| Crystal | Space group | Functional | Formation energy from the elements [eV/atom] |
|---|---|---|---|
| Bi3Ca5Br | P63/mcm, hexagonal | r2SCAN | -1.30 |
| NiCs2Sb2 | Immm, orthorhombic | r2SCAN | -0.40 |